Relaxed structures from a DFT study of an Al vacancy near the interface of SiO2 on the polar faces of Al0.25Ga0.75N

They can include metastable forms and reference structures, such as a clean host or a free molecule. Learned potentials proposed many of the starting structures, and made any amorphous part.

A periodic cell (Al19Ga59H6N75O73Si33, charge +2, net moment 1 μB), relaxed in r2SCAN:
265
Lattice="11.4786 0 0 -0.4415 11.4701 0 0.8757 -0.6175 24.9292" pbc="T T T"
N 8.465 7.17 0.49
N 2.274 8.833 0.459
N 4.597 11.055 0.59
N 9.376 4.153 0.694
N 3.264 5.714 0.73
N 0.131 6.442 0.71
N 5.391 7.925 0.693
N 6.209 4.891 0.754
N 7.761 10.317 0.848
N 1.845 0.414 0.883
N 10.345 1.131 0.935
N 7.196 1.908 0.871
N 1.001 3.394 0.857
N 10.724 9.555 0.851
N 4.098 2.701 0.951
Ga 7.999 5.4 1.244
Ga 10.263 7.706 1.222
Ga 4.065 9.295 1.208
Ga 6.769 0.083 1.325
Ga 3.715 0.852 1.284
Ga 11.124 4.698 1.341
Ga 1.89 7.028 1.261
Ga 7.192 8.508 1.294
Al 1.021 10.063 1.271
Ga 8.986 2.39 1.404
Ga 2.751 3.973 1.429
Al 4.988 6.168 1.376
Al 9.462 10.853 1.429
Al 0.562 1.659 1.461
Ga 5.873 3.167 1.496
N 10.25 7.717 3.217
N 4.074 9.225 3.239
N 1.067 9.985 3.208
N 6.749 0.093 3.285
N 3.69 0.871 3.277
N 0.595 1.655 3.334
N 11.14 4.69 3.3
N 8.003 5.444 3.25
N 4.971 6.214 3.29
N 1.938 7.009 3.269
N 7.133 8.479 3.261
N 9.422 10.795 3.311
N 8.946 2.406 3.362
N 5.868 3.206 3.417
N 2.77 3.997 3.372
Al 5.395 7.981 3.847
Ga 1.92 0.337 3.855
Ga 10.298 1.123 3.923
Ga 7.172 1.877 3.945
Ga 9.363 4.212 3.924
Al 6.287 4.97 3.912
Al 3.224 5.742 3.902
Ga 0.132 6.478 3.872
Ga 8.494 7.214 3.873
Al 2.341 8.756 3.863
Ga 10.748 9.496 3.851
Ga 7.634 10.28 3.879
Ga 4.542 11.043 3.872
Ga 4.082 2.662 3.953
Ga 1 3.442 3.961
N 1.903 0.351 5.819
N 6.287 4.966 5.827
N 3.187 5.748 5.824
N 8.516 7.232 5.844
N 5.385 8.014 5.79
N 2.352 8.733 5.828
N 10.735 9.501 5.825
N 7.596 10.315 5.849
N 4.563 11.042 5.841
N 10.296 1.108 5.876
N 7.146 1.845 5.889
N 4.067 2.669 5.917
N 0.963 3.456 5.914
N 9.409 4.22 5.892
N 0.157 6.444 5.876
Al 4.108 9.299 6.33
Al 6.73 0.092 6.441
Ga 8.935 2.392 6.41
Al 1.888 6.959 6.413
Ga 7.183 8.508 6.41
Ga 1.002 10.06 6.405
Ga 9.396 10.776 6.435
Ga 3.659 0.852 6.48
Ga 0.594 1.633 6.472
Ga 5.859 3.178 6.499
Ga 2.738 3.97 6.512
Al 11.147 4.7 6.482
Ga 8.037 5.463 6.506
Ga 4.954 6.208 6.472
Ga 10.286 7.727 6.474
N 4.124 9.293 8.241
N 6.737 0.09 8.331
N 8.922 2.368 8.329
N 3.613 0.897 8.436
N 0.632 1.585 8.438
N 11.139 4.684 8.396
N 1.912 6.971 8.381
N 7.132 8.462 8.395
N 1.047 10.099 8.438
N 9.413 10.746 8.403
N 5.824 3.22 8.48
N 2.755 3.967 8.489
N 7.972 5.45 8.488
N 4.987 6.225 8.53
N 10.272 7.746 8.45
Ga 2.364 8.781 8.604
Al 5.371 8.037 8.756
Ga 10.278 1.123 8.885
Ga 7.592 10.262 8.947
Ga 7.173 1.87 9.018
Al 4.063 2.676 8.965
Ga 9.337 4.135 8.952
Ga 0.13 6.468 9.043
Ga 4.536 11.079 9.041
Al 1.926 0.365 9.104
Ga 0.975 3.396 9.081
Ga 8.491 7.231 9.092
Ga 10.784 9.513 9.067
Al 6.267 4.94 9.159
Ga 3.204 5.727 9.217
N 5.056 8.136 10.671
N 10.261 1.118 10.794
N 4.032 2.693 10.809
N 9.276 3.989 10.861
N 7.642 10.209 10.893
N 4.552 11.058 10.926
N 7.244 1.822 10.966
N 0.16 6.443 10.966
N 1.915 0.415 11.06
N 0.855 3.326 11.102
N 8.572 7.19 11.074
N 10.825 9.571 11.063
N 6.303 4.873 11.211
Ga 9.395 10.815 11.206
N 3.132 5.691 11.277
Ga 3.792 0.885 11.462
Ga 10.95 4.64 11.49
Ga 6.703 0.022 11.564
Al 0.443 1.526 11.566
Al 8.964 2.26 11.558
Ga 5.816 2.953 11.569
Ga 8.203 5.368 11.632
Ga 2.693 3.706 11.744
N 5.582 7.774 11.654
Ga 10.383 7.743 11.773
Ga 7.527 8.566 11.875
Al 1.596 6.322 12.108
Ga 4.876 5.81 12.154
Ga 0.755 10.432 12.163
O 9.845 5.333 12.947
O 5.127 1.94 13.024
O 11.592 0.466 13.065
O 9.471 1.999 13.209
O 1.832 9.425 13.224
O 7.084 -0.079 13.302
H 2.694 3.572 13.268
H 10.507 8.012 13.275
O 0.842 5.781 13.551
O 7.659 8.895 13.613
O 5.042 5.844 13.928
Si 10.274 0.894 14.071
Si 10.861 5.513 14.234
Si 7.438 10.378 14.247
O 8.969 11.024 14.383
O 3.374 7.738 14.497
Si 5.35 2.305 14.6
O 6.602 3.381 14.6
Si 2.73 9.237 14.599
O 3.938 10.324 14.678
O 10.773 4.128 15.025
O 3.979 2.959 15.115
Si 4.124 6.433 15.137
O 10.374 6.696 15.201
O 10.893 1.519 15.408
O 5.632 1.036 15.536
O 2.961 5.349 15.488
O 7.963 5.637 15.514
O 6.5 10.241 15.567
O 1.459 3.091 15.826
Si 5.026 10.91 15.763
Si 7.273 4.172 15.862
O 1.871 9.335 15.945
Si 11.344 2.966 15.989
Si 2.903 3.792 15.958
Si 9.069 6.688 16.162
O 8.658 8.247 16.391
O 8.338 3.161 16.526
O 5.017 6.746 16.478
O 10.921 9.645 16.629
O 6.065 4.423 16.91
Si 0.922 9.338 17.246
O 4.469 10.612 17.247
Si 9.447 9.387 17.256
O 8.552 10.724 17.43
O 10.726 3.098 17.485
O 3.25 3.73 17.504
O 9.515 6.12 17.606
Si 5.663 5.804 17.675
Si 9.149 2.982 17.931
O 0.986 7.899 18.012
O 1.379 10.516 18.279
O 7.032 6.303 18.41
O 8.842 1.569 18.621
Si 8.378 0.028 18.741
Si 5.218 -0.409 18.785
O 6.791 -0.082 18.829
Si 3.237 4.602 18.85
O 4.568 5.539 18.824
Si 8.52 5.754 18.838
O 9.776 8.904 18.77
O 8.64 4.136 18.959
O 1.932 5.555 18.955
O 4.431 0.977 19.107
Si 1.418 7.045 19.335
Si 1.592 -0.39 19.799
O 4.365 9.824 19.77
O 2.038 1.152 20.012
O 3.307 3.447 19.955
O 2.662 7.804 20.026
Si 3.511 1.853 20.133
Si 9.831 9.843 20.104
O 8.524 10.788 20.083
O 8.997 6.437 20.205
O 11.074 10.872 20.156
O 11.637 6.869 20.36
Si 3.236 9.144 20.726
O 2.029 10.218 20.848
Si 10.197 7.124 21.048
O 9.943 8.716 21.246
O 4.275 1.849 21.55
O 5.8 -0.256 22.069
O 3.631 8.714 22.255
Si 5.23 1.135 22.608
O 10.076 6.47 22.556
O 5.328 4.187 23.236
O 1.554 7.301 23.236
O 6.134 8.627 23.16
O 11.452 4.279 23.289
O 6.414 1.93 23.391
O 10.174 1.909 23.393
O 8.756 4.104 23.393
O 2.727 4.682 23.357
O 7.372 6.248 23.399
O 1.538 0.88 23.505
O 4.644 6.609 23.544
Si 2.684 8.381 23.549
Ga 6.004 10.364 23.513
O 8.188 -0.563 23.581
O 8.714 8.327 23.572
O 10.327 10.342 23.623
Ga 6.994 3.712 23.724
Ga 1.17 5.567 23.673
Si 8.93 6.74 23.671
O 1.956 9.846 23.712
O 4.133 0.589 23.761
Si 10.185 3.457 23.798
Si 4.177 5.07 23.849
Si 6.121 7.227 23.837
Ga 11.267 0.589 23.872
Si 2.692 -0.069 24.046
Si 8.851 9.853 24
H 8.037 1.271 24.774
H 1.907 2.768 24.76
H 11.547 9.034 24.758
H 5.072 2.139 24.866

A periodic cell (Al19Ga59H6N75O73Si33, charge +3, net moment 2 μB), relaxed in r2SCAN:
265
Lattice="11.4786 0 0 -0.4415 11.4701 0 0.8757 -0.6175 24.9292" pbc="T T T"
N 2.348 8.853 0.438
N 8.559 7.218 0.533
N 4.674 11.1 0.59
N 9.473 4.195 0.718
N 0.228 6.457 0.726
N 5.465 7.975 0.703
N 6.333 5.001 0.815
N 3.368 5.734 0.759
N 1.92 0.429 0.878
N 10.42 1.149 0.947
N 7.283 1.96 0.854
N 4.196 2.723 0.89
N 1.095 3.409 0.874
N 10.796 9.585 0.877
N 7.835 10.369 0.868
Ga 4.134 9.344 1.226
Ga 6.846 0.138 1.347
Ga 3.788 0.884 1.296
Ga 8.139 5.456 1.335
Ga 1.98 7.055 1.282
Ga 10.372 7.735 1.265
Ga 7.276 8.563 1.335
Al 1.099 10.079 1.294
Ga 9.077 2.425 1.427
Ga 2.847 3.983 1.447
Ga 11.23 4.721 1.379
Al 5.068 6.238 1.44
Al 0.64 1.676 1.478
Ga 5.964 3.227 1.461
Al 9.538 10.88 1.472
N 4.174 9.269 3.236
N 1.168 10.013 3.215
N 6.848 0.138 3.301
N 3.786 0.904 3.274
N 0.691 1.677 3.346
N 11.25 4.726 3.323
N 8.118 5.491 3.298
N 5.072 6.263 3.322
N 2.044 7.047 3.273
N 10.355 7.754 3.25
N 7.231 8.522 3.285
N 9.518 10.827 3.348
N 9.05 2.448 3.374
N 5.972 3.255 3.386
N 2.878 4.027 3.377
Ga 2.017 0.358 3.88
Al 6.391 5.012 3.937
Al 3.322 5.78 3.926
Ga 0.245 6.516 3.908
Ga 8.598 7.268 3.926
Al 5.495 8.032 3.882
Al 2.448 8.794 3.888
Ga 10.86 9.535 3.897
Ga 7.73 10.32 3.922
Ga 4.641 11.08 3.896
Ga 10.394 1.159 3.957
Ga 7.275 1.928 3.957
Ga 4.195 2.694 3.951
Ga 1.103 3.465 3.975
Ga 9.479 4.248 3.962
N 2.016 0.365 5.837
N 6.403 5.008 5.84
N 3.297 5.789 5.834
N 5.495 8.061 5.802
N 2.482 8.776 5.821
N 10.4 1.152 5.905
N 7.27 1.895 5.898
N 4.188 2.696 5.9
N 1.07 3.483 5.917
N 9.534 4.267 5.913
N 0.281 6.492 5.895
N 8.616 7.287 5.889
N 10.868 9.548 5.865
N 7.707 10.351 5.892
N 4.682 11.078 5.865
Al 4.218 9.328 6.385
Al 6.853 0.145 6.459
Ga 3.767 0.888 6.476
Ga 0.713 1.655 6.484
Ga 9.054 2.452 6.453
Ga 5.972 3.221 6.501
Ga 2.854 3.996 6.485
Al 11.274 4.749 6.505
Ga 8.159 5.501 6.535
Ga 5.069 6.264 6.49
Al 2.018 7.028 6.455
Ga 10.404 7.771 6.498
Ga 7.265 8.547 6.479
Ga 1.157 10.066 6.487
Ga 9.518 10.815 6.466
N 4.281 9.336 8.274
N 6.874 0.166 8.363
N 3.734 0.926 8.439
N 0.763 1.598 8.441
N 9.054 2.454 8.377
N 2.877 3.95 8.434
N 11.289 4.746 8.413
N 2.056 7.023 8.386
N 9.536 10.797 8.435
N 5.943 3.258 8.466
N 8.109 5.485 8.503
N 5.103 6.261 8.521
N 10.39 7.79 8.464
N 7.216 8.509 8.486
N 1.208 10.105 8.512
Ga 10.405 1.185 8.896
Al 5.458 8.059 8.935
Ga 2.565 8.811 8.929
Ga 7.3 1.958 9.037
Al 4.191 2.702 8.953
Ga 9.508 4.219 9.043
Ga 0.277 6.538 9.046
Ga 7.72 10.317 8.968
Ga 4.659 11.117 8.953
Al 2.055 0.391 9.135
Ga 1.103 3.416 9.068
Al 6.387 4.984 9.138
Ga 3.313 5.688 9.126
Ga 8.612 7.269 9.101
Ga 10.912 9.55 9.086
N 10.382 1.225 10.8
N 4.155 2.74 10.786
N 4.575 7.897 10.779
N 3.358 8.185 10.785
N 5.164 -0.142 10.88
N 7.769 10.323 10.933
N 7.357 1.963 11.014
N 1.006 3.329 11.031
N 9.526 4.154 10.965
N 0.39 6.636 10.998
N 2.046 0.447 11.134
N 6.376 4.955 11.108
N 8.679 7.236 11.056
N 10.893 9.617 11.079
N 3.203 5.584 11.171
Ga 9.538 10.934 11.228
Ga 6.917 0.17 11.611
Ga 3.856 1.049 11.625
Al 0.56 1.585 11.59
Al 9.115 2.407 11.592
Ga 5.879 3.074 11.584
Ga 11.285 4.748 11.562
Ga 2.769 3.787 11.725
Ga 8.216 5.411 11.682
Al 2.08 6.957 11.662
Ga 10.52 7.784 11.813
Ga 4.957 6.02 11.902
Ga 7.796 8.658 11.85
Ga 0.807 10.454 12.156
O 5.022 1.899 13.023
O 11.601 0.416 13.062
O 1.797 9.234 13.098
O 9.442 1.873 13.214
H 2.744 3.463 13.213
O 11.391 5.216 13.302
H 10.407 7.961 13.331
O 6.969 -0.075 13.36
O 8.68 5.182 13.391
O 7.41 8.842 13.549
O 5.076 5.973 13.699
Si 10.243 0.776 14.073
Si 10.063 5.183 14.221
Si 7.333 10.326 14.236
O 8.911 10.885 14.289
O 3.242 7.604 14.391
Si 2.632 9.098 14.542
Si 5.109 2.197 14.648
O 3.842 10.181 14.612
O 6.296 3.322 14.729
Si 4.111 6.324 14.959
O 3.647 2.672 15.132
O 10.111 3.858 15.128
O 2.961 5.193 15.161
O 10.039 6.463 15.224
O 5.446 0.906 15.531
O 10.813 1.352 15.45
O 6.408 10.167 15.558
O 1.106 3.26 15.659
Si 4.904 10.778 15.725
Si 2.639 3.74 15.808
O 7.647 5.525 15.838
O 1.71 9.238 15.838
Si 11.046 2.883 15.987
Si 7.01 4.023 16.026
Si 8.827 6.59 16.279
O 4.913 6.585 16.369
O 8.456 8.175 16.426
O 10.762 9.505 16.577
O 8.038 2.961 16.663
O 5.793 4.239 17.078
Si 0.774 9.212 17.163
O 4.33 10.415 17.187
Si 9.298 9.302 17.251
O 2.912 3.798 17.369
O 8.455 10.677 17.433
O 10.516 2.962 17.523
Si 5.472 5.714 17.678
O 9.339 6.127 17.742
O 0.888 7.777 17.925
Si 8.95 2.88 18.013
O 1.222 10.379 18.211
O 6.813 6.194 18.496
Si 8.229 -0.056 18.744
Si 4.634 10.947 18.696
O 6.639 -0.178 18.75
O 8.685 1.483 18.753
Si 3.014 4.561 18.768
O 4.29 5.566 18.763
O 9.645 8.827 18.765
O 4.266 0.868 18.938
Si 8.324 5.686 18.926
O 8.474 4.069 19.018
O 1.703 5.46 19.031
Si 1.257 6.987 19.304
Si 1.426 -0.488 19.711
O 1.848 1.071 19.825
O 3.21 3.338 19.794
O 4.237 9.771 19.753
Si 3.325 1.741 19.936
O 2.497 7.752 20.009
Si 9.668 9.775 20.089
O 8.336 10.677 20.086
O 10.918 10.795 20.113
O 8.808 6.348 20.318
O 11.461 6.888 20.304
Si 3.093 9.09 20.684
O 1.894 10.181 20.793
Si 10.053 7.095 21.042
O 9.757 8.676 21.257
O 4.018 1.624 21.395
O 5.909 -0.259 22.017
O 3.576 8.712 22.21
Si 5.054 1.027 22.417
O 10.108 6.502 22.584
O 6.269 1.948 23.033
O 1.6 7.268 23.245
O 6.1 8.649 23.156
O 11.578 4.257 23.291
O 10.212 1.929 23.445
O 5.452 4.028 23.379
O 8.916 4.182 23.374
O 2.845 4.626 23.388
O 1.569 0.894 23.517
O 7.442 6.238 23.452
O 4.8 6.501 23.496
Si 2.682 8.392 23.543
Ga 6.043 10.393 23.54
O 8.224 -0.54 23.586
O 8.67 8.342 23.634
O 10.362 10.344 23.606
O 4.146 0.489 23.682
Ga 1.285 5.538 23.699
Si 9.031 6.784 23.737
O 1.921 9.834 23.718
Si 10.302 3.478 23.831
Ga 7.189 4.249 23.803
Ga 11.303 0.591 23.888
Si 4.282 5.012 23.903
Si 6.174 7.271 23.868
Si 8.892 9.882 24.02
Si 2.69 -0.091 24.053
H 8.184 1.317 24.758
H 5.135 2.165 24.803
H 1.991 2.785 24.777
H 11.611 9.062 24.786

A periodic cell (Al19Ga59H6N75O73Si33, net moment 1 μB), relaxed in r2SCAN:
265
Lattice="11.4786 0 0 -0.4415 11.4701 0 0.8757 -0.6175 24.9292" pbc="T T T"
N 2.316 8.827 0.449
N 8.507 7.161 0.506
N 4.644 11.056 0.577
N 9.424 4.145 0.686
N 6.258 4.883 0.742
N 3.312 5.705 0.717
N 0.175 6.435 0.707
N 5.436 7.926 0.686
N 1.05 3.381 0.85
N 1.899 0.41 0.866
N 10.397 1.117 0.933
N 7.25 1.897 0.862
N 4.152 2.685 0.935
N 10.769 9.55 0.852
N 7.809 10.323 0.855
Ga 10.312 7.7 1.245
Ga 4.112 9.295 1.212
Ga 6.813 0.079 1.342
Ga 3.764 0.839 1.3
Ga 11.175 4.689 1.343
Ga 8.049 5.39 1.259
Ga 1.938 7.02 1.265
Ga 7.237 8.51 1.309
Al 1.069 10.057 1.275
Ga 9.04 2.38 1.409
Ga 2.806 3.96 1.42
Al 5.038 6.163 1.371
Al 0.615 1.645 1.466
Ga 5.928 3.158 1.489
Al 9.51 10.843 1.453
N 8.067 5.44 3.247
N 2.001 7.003 3.249
N 10.308 7.714 3.228
N 4.137 9.22 3.214
N 1.129 9.973 3.194
N 6.813 0.082 3.292
N 3.751 0.849 3.272
N 0.656 1.633 3.331
N 11.203 4.684 3.289
N 5.035 6.206 3.271
N 7.193 8.475 3.259
N 9.482 10.783 3.327
N 9.011 2.398 3.354
N 5.937 3.195 3.4
N 2.834 3.984 3.353
Ga 1.982 0.311 3.879
Ga 10.357 1.113 3.944
Ga 4.15 2.643 3.941
Ga 9.428 4.206 3.93
Al 6.351 4.962 3.913
Al 3.288 5.736 3.898
Ga 0.2 6.473 3.885
Ga 8.549 7.213 3.899
Al 5.455 7.976 3.852
Al 2.411 8.75 3.87
Ga 10.823 9.492 3.885
Ga 7.694 10.265 3.916
Ga 4.606 11.023 3.897
Ga 7.24 1.869 3.956
Ga 1.061 3.427 3.952
N 1.978 0.311 5.826
N 6.37 4.956 5.807
N 3.26 5.739 5.797
N 5.454 8.009 5.761
N 2.445 8.726 5.789
N 10.832 9.502 5.846
N 4.646 11.02 5.848
N 10.358 1.101 5.885
N 7.233 1.837 5.887
N 4.149 2.639 5.879
N 1.027 3.434 5.885
N 9.489 4.218 5.879
N 0.235 6.446 5.865
N 8.569 7.239 5.861
N 7.669 10.294 5.879
Ga 9.012 2.403 6.443
Al 1.983 6.98 6.434
Al 4.182 9.269 6.394
Al 6.809 0.087 6.465
Ga 3.737 0.827 6.484
Ga 0.674 1.604 6.468
Ga 5.933 3.171 6.488
Ga 2.818 3.945 6.457
Al 11.229 4.698 6.474
Ga 8.116 5.454 6.519
Ga 5.036 6.216 6.471
Ga 10.354 7.728 6.479
Ga 7.207 8.49 6.483
Ga 1.13 10.003 6.492
Ga 9.477 10.763 6.463
N 6.838 0.115 8.347
N 2.012 6.964 8.339
N 4.248 9.279 8.256
N 3.699 0.869 8.422
N 0.715 1.548 8.412
N 9.016 2.41 8.36
N 5.907 3.208 8.444
N 2.841 3.888 8.389
N 11.24 4.688 8.372
N 5.079 6.196 8.449
N 10.338 7.753 8.44
N 9.498 10.745 8.425
N 8.075 5.443 8.482
N 7.155 8.452 8.476
N 1.182 10.036 8.493
Ga 10.36 1.137 8.888
Al 4.152 2.644 8.943
Ga 7.257 1.9 9.042
Ga 1.072 3.372 9.037
Ga 9.465 4.175 9.032
Ga 0.23 6.485 8.979
Al 5.378 7.993 9.003
Ga 2.566 8.746 8.999
Ga 7.663 10.264 8.964
Al 2.017 0.333 9.103
Al 6.347 4.939 9.119
Ga 3.301 5.634 9.07
Ga 8.557 7.234 9.097
Ga 10.889 9.508 9.081
Ga 4.631 11.052 9.053
N 10.339 1.183 10.792
N 4.115 2.688 10.772
N 4.59 7.838 10.774
N 3.255 8.184 10.792
N 0.323 6.58 10.925
N 7.728 10.297 10.915
N 4.672 11.137 10.926
N 7.339 1.947 10.993
N 0.968 3.301 10.99
N 9.488 4.135 10.954
N 1.997 0.426 11.056
N 6.338 4.946 11.087
N 3.19 5.476 11.08
N 8.628 7.227 11.057
N 10.885 9.598 11.087
Ga 9.493 10.886 11.207
Al 2.076 6.862 11.383
Ga 3.884 0.921 11.46
Al 0.539 1.563 11.539
Ga 11.255 4.716 11.528
Ga 6.789 0.133 11.569
Al 9.075 2.38 11.575
Ga 5.844 3.054 11.563
Ga 2.756 3.72 11.697
Ga 8.17 5.389 11.673
Ga 4.906 6.109 11.8
Ga 10.492 7.759 11.777
Ga 7.699 8.647 11.84
Ga 0.822 10.476 12.152
O 5.108 2.011 13.035
O 11.637 0.494 13.052
O 9.494 1.973 13.218
H 2.656 3.464 13.198
O 7.088 0.023 13.327
O 11.387 5.191 13.268
H 10.447 7.901 13.299
O 1.763 9.509 13.329
O 8.682 5.238 13.391
O 5.006 6.096 13.627
O 7.501 8.92 13.57
Si 10.304 0.863 14.051
Si 10.076 5.23 14.197
Si 7.413 10.421 14.215
O 8.992 10.969 14.308
Si 5.193 2.322 14.632
O 3.303 7.797 14.565
Si 2.695 9.29 14.648
O 6.372 3.459 14.747
O 3.927 10.352 14.691
Si 4.134 6.454 14.944
O 3.734 2.807 15.139
O 10.139 3.95 15.175
O 2.981 5.322 15.189
O 10.09 6.529 15.194
O 10.879 1.444 15.435
O 5.559 1.062 15.563
O 6.512 10.303 15.566
O 1.163 3.361 15.68
Si 2.702 3.85 15.805
Si 5.018 10.932 15.758
O 7.725 5.613 15.881
Si 11.104 2.965 15.985
O 1.861 9.428 16.018
Si 7.086 4.107 16.051
O 5.006 6.63 16.343
Si 8.92 6.675 16.286
O 8.584 8.267 16.477
O 8.104 3.026 16.687
O 10.869 9.647 16.651
O 5.886 4.302 17.129
O 4.484 10.569 17.242
Si 0.871 9.36 17.274
Si 9.405 9.404 17.308
O 2.978 3.88 17.374
O 10.586 3.018 17.535
O 8.529 10.755 17.509
Si 5.541 5.792 17.666
O 9.431 6.203 17.75
Si 9.022 2.953 18.027
O 0.938 7.902 18.011
O 1.29 10.519 18.349
O 6.883 6.288 18.486
Si 5.181 -0.458 18.78
Si 8.329 0.021 18.829
O 8.76 1.57 18.801
Si 3.093 4.634 18.773
O 4.356 5.659 18.754
O 9.778 8.946 18.824
O 6.746 -0.126 18.899
Si 8.388 5.772 18.915
O 8.549 4.155 19.022
O 1.774 5.532 19.037
O 4.37 0.92 19.07
Si 1.313 7.049 19.349
O 3.311 3.424 19.809
O 4.311 9.772 19.754
Si 1.553 -0.379 19.866
O 2.018 1.161 20.061
Si 3.505 1.848 20.092
O 2.55 7.801 20.061
Si 9.802 9.859 20.173
O 8.478 10.775 20.165
O 8.848 6.455 20.299
O 11.515 6.893 20.346
O 11.043 10.889 20.275
Si 3.191 9.121 20.734
O 2.022 10.233 20.892
Si 10.102 7.128 21.074
O 9.872 8.719 21.301
O 4.327 1.877 21.482
O 5.821 -0.259 22.052
O 3.643 8.685 22.242
Si 5.255 1.146 22.565
O 10.078 6.462 22.578
O 6.153 8.63 23.149
O 5.365 4.186 23.223
O 1.574 7.301 23.242
O 6.447 1.93 23.347
O 11.487 4.277 23.276
O 2.766 4.688 23.344
O 10.225 1.901 23.385
O 8.794 4.084 23.382
O 7.399 6.238 23.407
O 1.568 0.866 23.491
O 4.682 6.607 23.538
Ga 6.037 10.372 23.504
O 8.226 -0.573 23.567
O 8.722 8.316 23.613
Si 2.714 8.37 23.556
O 10.358 10.328 23.612
O 4.151 0.619 23.714
Ga 7.031 3.706 23.719
Ga 1.204 5.563 23.679
Si 8.951 6.73 23.706
O 2.001 9.844 23.704
Si 10.227 3.448 23.796
Si 4.217 5.068 23.845
Si 6.155 7.233 23.837
Ga 11.304 0.572 23.879
Si 2.733 -0.07 24.034
Si 8.886 9.848 24.011
H 8.098 1.252 24.765
H 1.951 2.749 24.753
H 11.584 9.025 24.76
H 5.123 2.109 24.85
